First-principles data

1. δ-NbN: WC (remark: doubtful: it includes the strain energy of another functional's geometry) energy relative to the WC type structure 164.7 meV/atom